Calculated properties

Within r2SCAN+D3(BJ)-ATM+SOC, ThSi2-type YSi2 (I41/amd) (-3% uniaxial strain along [100]) (remark: doubtful) is found to have a strain energy Es of 2.842 meV per atom. BaGa (R-3m) (-1.5% uniaxial strain along [11-20]) was studied in PET-OMat-S (machine-learned potential), where its strain energy Es equals 1.258 meV per atom and its uniaxial stress (tension positive) equals -0.698 GPa. tetragonal TiIrCoGe (titanium iridium cobalt germanide) (I-4m2) (+2% uniaxial strain along [001], other dimensions held) was studied in GGA-PBEsol, where its strain energy Es equals 5.824 meV per atom and its uniaxial stress (tension positive) equals 7.027 GPa. Within r²SCAN, RbIn2TlSe4 (P-6m2) (-2% biaxial strain in the (10-10) plane) is found to have a strain energy Es of 5.303 meV per atom and a mean biaxial stress (tension positive) of -1.546 GPa. Within r²SCAN, monoclinic Sc₂SiGeO₇ (Cm) (-1.5% biaxial strain in the (001) plane) is found to have a strain energy Es of 3.419 meV per atom and a mean biaxial stress (tension positive) of -3.025 GPa. Within r²SCAN, monoclinic ordered Cd₀.₇₅Zn₀.₂₅O (Pm) (+5.4% shear strain between [001] and [010]) is found to have a strain energy Es of 2.519 meV per atom and a shear stress τ of 1.001 GPa. Within GGA-PBEsol, cubic LiCaCoH₆ (lithium calcium cobalt hydride) (F-43m) (-2% biaxial strain in the (110) plane) is found to have a strain energy Es of 2.161 meV per atom and a mean biaxial stress (tension positive) of -2.142 GPa. tetragonal scheelite BiVO4 (I41/a) (-3% biaxial strain in the (110) plane) was studied in r²SCAN, where its strain energy Es equals 15.93 meV per atom and its mean biaxial stress (tension positive) equals -6.702 GPa. tetragonal CuHg₂BS₄ (I-4) (+1.5% uniaxial strain along [100], other dimensions held) was studied in r²SCAN, where its strain energy Es equals 1.503 meV per atom and its uniaxial stress (tension positive) equals 1.655 GPa. Within GGA-PBEsol, Ca2SSe (P4/mmm) (-0.75% biaxial strain in the (001) plane) is found to have a strain energy Es of 1.256 meV per atom and a mean biaxial stress (tension positive) of -1.117 GPa. Within CHGNet 0.3.0 (machine-learned potential), orthorhombic In₃AlP₃As (Amm2) (+1.2% biaxial strain in the (010) plane) is found to have a strain energy Es of 1.030 meV per atom and a mean biaxial stress (tension positive) of 0.540 GPa. Within GGA-PBEsol, B2 MnPd (-2.4% biaxial strain in the (001) plane) (remark: not the ground state; doubtful) is found to have a strain energy Es of -3.526 meV per atom. chalcopyrite cadmium silicon diphosphide (-1% biaxial strain in the (001) plane) was studied in r²SCAN, where its strain energy Es equals 1.506 meV per atom and its mean biaxial stress (tension positive) equals -1.095 GPa. Within PET-MAD-S 1.6 (machine-learned potential), tetragonal intermetallic Mg₄CuGa (I422) (+3% biaxial strain in the (100) plane) is found to have a strain energy Es of 6.931 meV per atom and a mean biaxial stress (tension positive) of 1.843 GPa. tetragonal Cd₄SSeTe₂ (P-42m) (+6.75% shear strain between [001] and [100]) was studied in LDA, where its strain energy Es equals 8.791 meV per atom and its shear stress τ equals 1.421 GPa. MnP-type palladium monosilicide (-1.2% biaxial strain in the (100) plane) was studied in HSE (remark: doubtful), where its strain energy Es equals 4.078 meV per atom.